Computed values

## CaSn2Sb (space group P4/mmm)
DFT-HSE06 results
remark: without LO-TO splitting
highest optical phonon frequency at Γ: 184 cm-1

## V4MoAl (space group P4/mmm), P = 2 GPa
DFT-HSE06 results
remark: without LO-TO splitting
highest optical phonon frequency at Γ: 354 cm-1